Computed values

- InNi12Si3 (P4/mmm, No. 123): BEEF-vdW cell volume per atom 11.5 Å³/atom
- NiHfSr2O6 (P4/mmm, No. 123), P4/mmm site ordering, fraction of unlike pairs = 67%: r2SCAN ρ 6.913 g/cm3, average nearest-neighbor distance ⟨d_NN⟩ 2.082 Å
- PbZn7O8 (P3m1), +4.5% biaxial strain in the (0001) plane: r2SCAN m_e* 0.54 m_0
- NiHf4Sb (P4/mcc, No. 124): r2SCAN ρ 12.32 g/cm3, average nearest-neighbor distance ⟨d_NN⟩ 2.711 Å, lattice constant a 6.602 Å, lattice parameter c 5.530 Å, Sb-site bond length averaged over the 10 nearest neighbours 2.947 Å
- ZnCu2SiS2Se2 (Fmm2, No. 42), under 8 GPa pressure: evGW0@r2SCAN calculated lowest direct bandgap 2.184 eV
- Cd3PbTe4 (R3m, No. 160): PET-OMAD-S (machine-learned potential) cell volume per atom 36.9 Å³/atom
- In3HgZn2Ba6 (Immm, No. 71): PET-OMat-S (machine-learned potential) cell volume per atom 37.8 Å³/atom
- C2H2N2O (Pnma): LDA directional harmonic mean hole mass ⟨1/m_h*⟩⁻¹ 3.819 m_0
- Cu3Au-type Pt3Ge: PBEsol cell volume per atom 15.0 Å³/atom
- Lu2SiSe (R-3m, No. 166): HSE06 elastic stiffness coefficient c33 129.3 GPa, elastic stiffness coefficient c44 59.78 GPa, isotropic Poisson ratio (VRH) 0.214, aggregate compressional wave velocity V_P 4.070 km s⁻¹, transverse wave speed c_T in a polycrystalline solid 2.455 km s⁻¹, elastic Debye temperature θ_D 282.6 K
- CoSb3Se3S5 (Cm): r2SCAN+rVV10 (remark: doubtful: the cells may differ in a second way, such as a distortion that only some of them made, so their differences needn't come from the stated change) ρ 4.935 g/cm3, lattice constant a 12.06 Å, lattice parameter c 8.692 Å, interaxial angle β in the conventional cell 133.5 degrees
- Fe2MnGe3 (Cmmm, No. 65): PBEsol+DMFT maximum dynamically screened moment of a d shell in the paramagnetic state 2.265 Bohr magnetons, largest instantaneous d-shell moment m_inst 2.762 Bohr magnetons